Formula; System; Theory; Remark; Arrhenius activation energy for reaction from the adsorbed state (250 °C) [eV]; Decadic logarithm of the rate coefficient in s⁻¹ for reaction out of the adsorbed state at 250 °C; lg(k_rev/s⁻¹), T = 250 °C; lg(r_f / s⁻¹) per site, reverse reaction excluded, T = 250 °C
amorphous SiO2 surface bearing 4.1 OH groups per nm²; "reaction O-H* + Mo(cht)(CO)3 → O-Mo(CO)3(cht·H)* (Mo(cht)(CO)3 = tricarbonyl(cycloheptatriene)molybdenum) at a full inhibitor layer of bis(dimethylamino)dimethylsilane (bound by SiMe2(NMe2)2 + H* → SiC4H12N* + C2H7N; 2.1 per nm²), less one molecule per cell,, 1.45 nm² cell, gas at 10 Pa"; transition-state theory on HSE06-D3(BJ)//r2SCAN+rVV10; "not checked against measurements; a lower path may exist; one patch of a glass that a learned potential made; the reference layer relaxed to a lower form; the slab has a lower form; with estimated vibrations"; 1.52; -2.1; 4.4; -8.6